{"compound": "Ti₂Pd₂InSb", "space_group": "Fdd2", "system": "Sn(In) center, sublattice concentration 1/4", "method": "optB88-vdW", "remark": "doubtful: it includes the strain energy of another functional's geometry", "substitution energy [eV]": -0.20}
{"compound": "Co₃NiAl₄", "space_group": "P4/mmm", "system": "Cu(Co) center (site 2 of 2), sublattice concentration 1/12", "method": "MS1", "remark": "doubtful: it includes the strain energy of another functional's geometry", "substitution energy [eV]": 0.71}
{"compound": "SrTi2Nb2O6", "space_group": "Cmmm", "system": "N substituting for O (3-fold site), 1 in 18", "method": "HSE06", "remark": "doubtful: it includes the strain energy of another functional's geometry", "substitution energy [eV]": 3.12}
{"compound": "Sr₂Pt₃Zn₄In", "space_group": "C222", "system": "Ni(Zn) center (site 1 of 3), sublattice concentration 1/12", "method": "PBEsol", "substitution energy [eV]": 1.01}
{"compound": "Mo₄AlGeC₂", "space_group": "P6̄m2", "system": "Pb(Ge) center, sublattice concentration 1/4", "method": "r²SCAN-L", "remark": "doubtful: it includes the strain energy of another functional's geometry", "substitution energy [eV]": 1.46}
{"compound": "lanthanum arsenate", "space_group": "I4₁/a", "system": "Sb(As) center, sublattice concentration 1/10", "method": "PET-OMat-S (machine-learned potential)", "substitution energy [eV]": 0.37}
{"compound": "V₃C", "space_group": "Cmcm", "system": "S(C) center, sublattice concentration 1/6", "method": "PBEsol", "substitution energy [eV]": -0.82}
{"compound": "Zr₃Au₂Al", "space_group": "Fd3̄m", "system": "Sc(Zr) center, sublattice concentration 1/12", "method": "AM05", "remark": "doubtful: it includes the strain energy of another functional's geometry", "substitution energy [eV]": -0.36}
{"compound": "BaLa₂O₄", "space_group": "Fd3̄m", "system": "Sr(Ba) center, sublattice concentration 1/4", "method": "optB86b-vdW", "remark": "doubtful: it includes the strain energy of another functional's geometry", "substitution energy [eV]": 0.02}
{"compound": "rock-salt tantalum carbide", "space_group": "Fm3̄m", "system": "Si(C) center, sublattice concentration 1/27", "method": "optPBE-vdW", "substitution energy [eV]": 3.76}
{"compound": "WTi₂C₂Si", "space_group": "P6₃/mmc", "system": "Bi(Si) center, sublattice concentration 1/8", "method": "r2SCAN", "substitution energy [eV]": 1.54}
{"compound": "MgAuIn", "space_group": "F4̄3m", "system": "Cd(In) center, sublattice concentration 1/16", "method": "r2SCAN", "remark": "doubtful", "substitution energy [eV]": 0.31}